SiH3I adsorbed on Si/Ti-terminated C54-TiSi2(131) (axes a < b < c)
functional: rev-vdW-DF2
remark: some starts fell apart, so it may be short-lived
minimum bond length from adsorbed-species silicon to surface titanium: 2.57 angstrom
minimum bond length from adsorbed-species hydrogen to surface titanium: 1.85 angstrom
minimum bond length from adsorbed-species iodine to surface titanium: 2.70 angstrom
length of the longest Si-H bond within the adsorbed species: 1.66 angstrom
Si–I bond length in the adsorbate: 2.93 angstrom